non-crystalline SiO2 carrying 4.1 Si-CH3 terminations per nm² of surface, C atom (in C2H4O2; bonded to 3 H and C) of reacted acetic acid (turned into C3H7O2 (with CH3 from the slab, on Si)), areal coverage of 0.69 per square nanometer
functional: r²SCAN on r²SCAN+rVV10 geometries
remark: one small patch, and a learned potential made the glass; other products may be lower
ground-state Bader charge of C: -0.01 e
final-state Bader charge of C, including the core-hole charge: -1.10 e
adsorbate's uptake of Bader electrons in response to core ionisation (overstates the charge transfer): 0.25

clean Ru(0001), C atom (in CH3; bonded to 3 H, and to 3 Ru of the surface) of reacted AlHMe2 (split into CH4Al (on Ru) and CH3 (on Ru)), areal coverage of 0.99 per square nanometer
functional: r²SCAN on r²SCAN+rVV10 geometries
remark: other products may be lower
ground-state Bader charge of C: -0.46 e
final-state Bader charge of C, including the core-hole charge: -1.19 e
adsorbate's uptake of Bader electrons in response to core ionisation (overstates the charge transfer): 0.69